DFT results

According to LDA, tetragonal HfO2 (+1.8% [001]/[110] shear strain) has an energy relative to the unstrained cell of 0.393 meV/atom and a shear stress of 0.675 GPa.
According to PET-MAD-S 1.6 (machine-learned potential), In5GaAs3PSb2 (P1) (+2.4% biaxial strain in the (010) plane, other dimensions held) has an energy relative to the unstrained cell of 11.87 meV/atom and a mean in-plane stress, positive in tension of 2.600 GPa.
According to PBEsol, B8 BaO (+1.2% strain applied along the [1-100] axis) has an energy relative to the unstrained cell of 0.582 meV/atom and a uniaxial stress, positive in tension of 0.894 GPa.
At the r2SCAN level, SnCdCu2SSe3 (Cm) (under uniaxial strain of +3% in the [010] direction, other dimensions fixed) shows an energy relative to the unstrained cell of 6.633 meV/atom and a uniaxial stress, positive in tension of 2.899 GPa.
According to r2SCAN, kesterite Cu2ZnSnSe4 (I-4) (+4.5% shear strain between [110] and [001]) has an energy relative to the unstrained cell of 5.454 meV/atom and a shear stress of 1.675 GPa.
According to SevenNet-0 (machine-learned potential), AlGaBAs3 (P3m1) ((0001) biaxial strain, ε = +1.5%) has an energy relative to the unstrained cell of 3.572 meV/atom and a mean in-plane stress, positive in tension of 1.868 GPa.
At the PBEsol level, In5GaAl2O12 (P1) (+3% biaxial strain in the (100) plane, other dimensions held) shows an energy relative to the unstrained cell of 22.41 meV/atom and a mean in-plane stress, positive in tension of 9.491 GPa.
According to PBEsol+D3(BJ), GaAl2P3 (I-4m2) (-2% biaxial strain in the (001) plane) has an energy relative to the unstrained cell of 6.870 meV/atom and a mean in-plane stress, positive in tension of -2.784 GPa.